Computed values

When the initial uptake of GeCl4 with no inhibitor on bare Si(100), with buckled dimers (p(2×2)) versus amorphous SiO2 with 4.1 OH per nm² (precursor at 10 Pa) is calculated with transition-state theory on optB88-vdW//r2SCAN+rVV10 (no better than guessing on published processes) (remark: r2SCAN+rVV10 missed its lab check on sticking probabilities; first steps on ideal surfaces, not a film's selectivity; one patch of a glass that a learned potential made; the reference surface relaxed to a lower form; the slab has a lower form; this approach missed its lab check on selectivity; uptake on SiO2 may be too high; uptake on bare Si may be too low), the Δlog₁₀(uptake rate) at 400 °C (bare Si minus SiO2) is 6.3, the Δlog₁₀(uptake rate) at 500 °C (bare Si minus SiO2) is 5.7 and the Δlog₁₀(uptake rate) at 600 °C (bare Si minus SiO2) is 5.2.